Computed values

## freestanding (111)-oriented ZrO₂ thin film 5 cation layers thick, cut from the ferroelectric orthorhombic Pca2_1 phase, polar axis ∥ c, biaxial strain ε = +1.5%, 1 × (OH⁻ on the +P face, H⁺ on the −P face) added per 47 Å² surface cell
r2SCAN+rVV10 results
remark: not checked against measurements
mean M–(μ_2-O) bond distance on the face with positive bound charge: 2.06 Å
mean QTAIM charge of O with 2 nearest-neighbour cations at the polarisation's positive face: -1.30 e
mean M–(μ_3-O) bond distance on the face with positive bound charge: 2.19 Å
mean QTAIM charge of O with 3 nearest-neighbour cations at the polarisation's positive face: -1.32 e
mean M–(μ_4-O) bond distance on the face with positive bound charge: 2.22 Å
mean QTAIM charge of O with 4 nearest-neighbour cations at the polarisation's positive face: -1.35 e

## freestanding (001)-oriented Hf₀.₅Zr₀.₅O₂ thin film 12 cation layers thick, cut from the ferroelectric orthorhombic Pca2_1 phase, [001] polar axis, Hf and Zr on alternating atomic planes, adsorption of 2 H₂O per face plus transfer of 1 H⁺ from the positive to the negative face in each 26 Å² cell
r2SCAN+rVV10 results
remark: not checked against measurements
mean M–(μ_2-O) bond distance on the face with positive bound charge: 2.02 Å
mean QTAIM charge of O with 2 nearest-neighbour cations at the polarisation's positive face: -1.30 e
average M–OH distance for OH bridging 2 metal centers on the P+ side: 2.17 Å
average QTAIM charge of OH with 2 cation neighbors at the surface with positive polarization charge: -0.69 e